Computed values

MgZn7Se8 (F-43m), interstitial Cl, an ordered alloy by DD-RSH-CAM => dNN(Cl–Zn) at q = +1 2.39 Å, dNN(Cl–Mg) at q = -1 2.36 Å